[binary-encounter-Bethe (BEB) theory on Hartree-Fock orbitals with an ωB97M-V threshold] gaseous InH2(NMe2), name: (dimethylamido)dihydridoindium (remark: not checked against measurements): total electron-impact ionization cross section Q_ion(8 eV) = 0.0301 Å², total electron-impact ionization cross section Q_ion(10 eV) = 0.446 Å², total electron-impact ionization cross section Q_ion(12 eV) = 0.982 Å², total electron-impact ionization cross section Q_ion(15 eV) = 2.27 Å², total electron-impact ionization cross section Q_ion(20 eV) = 4.99 Å², total electron-impact ionization cross section Q_ion(30 eV) = 8.82 Å²
[HSE06] an adatom of O on free-standing monolayer SnSe (puckered) (remark: a further charge may be stable): maximum stable defect charge q_max = 0.00 e, most negative thermodynamically stable charge = -2 e